Computed values

AgSn₂Bi(0 0 1) surface (P2₁/m, No. 11), 11.1-Å-thick slab
functional: TASK
D(E) averaged from about 0.2 eV below to about 0.2 eV above E_F: 0.348 states/eV per atom